First-principles data

Compound & Space group & System & Method & Remark & Average DOS within approximately ±0.2 eV of the Fermi level [states/eV per atom] & Mean magnitude of the group velocity on the Fermi surface [10⁵ m/s] \\
\hline
hcp cadmium & No. 194 & at 4 GPa & PBEsol+D3(BJ) & doubtful: the cell's symmetry or starting geometry may have kept it from a lower structure & 0.250 & 11.81 \\